First-principles data

Ca6In2O (space group Fm-3m) was studied in HSE03, where its density of states within about 0.2 eV of the Fermi level equals 0.932 states/eV per atom, its elastic constant C11 equals 17.09 GPa, its elastic constant C12 equals 44.56 GPa and its elastic constant C44 equals 35.27 GPa.
Within vdW-DF-cx, Hf4Ir (space group #72) is found to have a density of states within about 0.2 eV of the Fermi level of 1.162 states/eV per atom.
RuCu2 (space group #164) (on the lattice of NiCu2) was studied in BLYP, where its density of states within about 0.2 eV of the Fermi level equals 0.806 states/eV per atom and its mean Fermi velocity equals 4.551 10⁵ m/s.
Cr3Ir (space group #221) was studied in DFT-r2SCAN (remark: doubtful), where its density of states within about 0.2 eV of the Fermi level equals 1.163 states/eV per atom.
Within MS-B86bl, Mn5Ni (space group #189) is found to have a density of states within about 0.2 eV of the Fermi level of 1.254 states/eV per atom.
Zn4Bi2O (space group I4/mmm) was studied in DFT-r2SCAN, where its density of states within about 0.2 eV of the Fermi level equals 0.268 states/eV per atom.
Within DFT-PBEsol, MgSnBi2 (space group #59) is found to have a density of states within about 0.2 eV of the Fermi level of 0.393 states/eV per atom.
Within GFN1-xTB (tight binding), Nb3TeS5 (space group #157) (remark: doubtful: it relaxed to a cell whose proportions differ from the given one's by over 8%) is found to have a density of states within about 0.2 eV of the Fermi level of 0.845 states/eV per atom.
Within DFT-r2SCAN, Nb2Ga3 (space group #2) is found to have a density of states within about 0.2 eV of the Fermi level of 0.372 states/eV per atom.
Sr2FeCuP2 (space group #187) was studied in LAK (remark: not the ground state), where its density of states within about 0.2 eV of the Fermi level equals 0.349 states/eV per atom, its spin polarisation near the Fermi level equals -86.51 % and its largest spin moment on one atom equals 3.107 μB.
Within optB88-vdW, tetragonal CsO2 (space group I4/mmm) (+2.4% biaxial strain in the (001) plane, other dimensions held) (remark: doubtful: the average over energy may be far from the value at the Fermi level itself, and can even change the other way) is found to have a density of states within about 0.2 eV of the Fermi level of 2.338 states/eV per atom.
LiHfRh4Zn2 (space group #123) was studied in DFT-r2SCAN, where its density of states within about 0.2 eV of the Fermi level equals 0.472 states/eV per atom.
Within DFT-PBEsol, Y2W (space group #139) (at 8 GPa) is found to have a density of states within about 0.2 eV of the Fermi level of 1.204 states/eV per atom and a mean Fermi velocity of 3.437 10⁵ m/s.
Within DFT-r2SCAN, BaLaTi2N5 (space group #123) is found to have a density of states within about 0.2 eV of the Fermi level of 0.587 states/eV per atom, a shear modulus (Hill average) of 64.43 GPa, a Young's modulus (Hill average) of 170.0 GPa, an elastic constant C11 of 266.1 GPa, an elastic constant C12 of 140.1 GPa and an elastic constant C13 of 93.25 GPa.
Within r2SCAN+D3(BJ)-ATM, Rh5Cu2 (space group Immm) (remark: doubtful: the average over energy may be far from the value at the Fermi level itself, and can even change the other way) is found to have a density of states within about 0.2 eV of the Fermi level of 1.256 states/eV per atom.
In experiments on FePd3 (Pm-3m), the ordered moment is 2.73 μB (Cu3Au type, for Fe, 300 K, neutron diffraction and magnetization). Within DFT-r2SCAN, L12 FePd3 is found to have a density of states within about 0.2 eV of the Fermi level of 0.545 states/eV per atom, a spin polarisation near the Fermi level of -49.16 % and a largest spin moment on one atom of 3.579 μB.
Within DFT-HSE06, TaNbInGe (space group #164) (remark: doubtful: it relaxed to a cell whose proportions differ from the given one's by over 8%) is found to have a density of states within about 0.2 eV of the Fermi level of 0.555 states/eV per atom, a shear modulus (Hill average) of 36.11 GPa, a Young's modulus (Hill average) of 98.58 GPa, an elastic constant C11 of 146.9 GPa, an elastic constant C12 of 98.24 GPa and an elastic constant C13 of 138.6 GPa.
Within revTPSS, PtAuO2 (space group P2/m) (-3% uniaxial strain along [001]) is found to have a density of states within about 0.2 eV of the Fermi level of 0.390 states/eV per atom.
Within DFT-PBEsol, V3B4 (space group #71) (+4.5% shear strain between [001] and [010]) is found to have a density of states within about 0.2 eV of the Fermi level of 0.408 states/eV per atom, an energy relative to the unstrained cell of 12.72 meV/atom and a shear stress of 10.80 GPa.
Within SCAN, BaMgIn3 (space group #119) (+1.5% uniaxial strain along [100]) is found to have a density of states within about 0.2 eV of the Fermi level of 0.325 states/eV per atom.
Within DFT-HSE06, AgCu3S2 (space group #166) (on the lattice of NaCu3S2) is found to have a density of states within about 0.2 eV of the Fermi level of 0.031 states/eV per atom.
Ru2AgCu4 (space group #160) (+1.5% biaxial strain in the (0001) plane) was studied in DFT-PBEsol, where its density of states within about 0.2 eV of the Fermi level equals 0.871 states/eV per atom, its energy relative to the unstrained cell equals 6.957 meV/atom and its mean in-plane stress, positive in tension equals 5.682 GPa.
Within DFT-PBEsol, Cu4In3 (space group #139) (remark: doubtful) is found to have a density of states within about 0.2 eV of the Fermi level of 0.335 states/eV per atom.
Within AM05, La4AgAuSn4 (space group #8) is found to have a density of states within about 0.2 eV of the Fermi level of 0.807 states/eV per atom.
Within DFT-r2SCAN, FeV2Si2 (space group P4/mbm) is found to have a density of states within about 0.2 eV of the Fermi level of 0.786 states/eV per atom, a spin polarisation near the Fermi level of 17.41 % and a largest spin moment on one atom of 2.260 μB.
V4Mo3Ru2 (space group #164) (at 8 GPa) was studied in SOGGA, where its density of states within about 0.2 eV of the Fermi level equals 0.670 states/eV per atom.
Within DFT-HSE06, MgLaNi2Ga2 (space group P-3m1) (+0.8% biaxial strain in the (0001) plane) is found to have a density of states within about 0.2 eV of the Fermi level of 0.427 states/eV per atom.
Within DFT-r2SCAN, Ni2Al3 (space group I4/mmm) (+2.4% uniaxial strain along [100]) is found to have a density of states within about 0.2 eV of the Fermi level of 0.248 states/eV per atom, an energy relative to the unstrained cell of 1.518 meV/atom and a uniaxial stress, positive in tension of 1.696 GPa.
CaPdAgSi2 (space group #119) was studied in DFT-HSE06, where its density of states within about 0.2 eV of the Fermi level equals 0.326 states/eV per atom.
Within DFT-HSE06, MnFe6Ge (space group #187) (+3.6% uniaxial strain along [11-20], other dimensions held) (remark: doubtful: the cells may differ in a second way, such as a distortion that only some of them made, so their differences needn't come from the stated change) is found to have a density of states within about 0.2 eV of the Fermi level of 0.340 states/eV per atom.
Within DFT-r2SCAN, ScCo5 (space group #191) is found to have a density of states within about 0.2 eV of the Fermi level of 1.109 states/eV per atom, a spin polarisation near the Fermi level of -70.53 % and a largest spin moment on one atom of 1.807 μB.
Within DFT (LDA), PtCo3Ag3Cu (space group #115) is found to have a density of states within about 0.2 eV of the Fermi level of 1.117 states/eV per atom, a spin polarisation near the Fermi level of -73.51 % and a largest spin moment on one atom of 1.685 μB.